We ran r²SCAN+U on rhombohedral Ni5 O24 P6 V1 (R3, rhombohedral) and found that its log moment slope with log volume is 0.48 and its hydrostatic bulk modulus is 111 GPa.

We ran DFT (r2SCAN) on the 189Os Mössbauer resonance in trigonal Ac1 Mg1 O6 Os1 (P312, trigonal) and found that its isomer shift against a source of ¹⁸⁹Ir (Os) is -1.88 mm/s.

We ran r²SCAN+rVV10 on monoclinic Cs1 S7 Sc1 V2 (C2, monoclinic) and found that its volume is 26 Å³ per atom.

We ran r²SCAN+rVV10 on monoclinic K2 S1 Sn1 Te2 (C2/m, monoclinic) and found that its mean Bader basin volume (K) is 24.1 Å³, its mean Bader basin volume (Sn) is 23.9 Å³, its mean Bader basin volume (Te) is 53.0 Å³ and its mean Bader basin volume (S) is 44.6 Å³.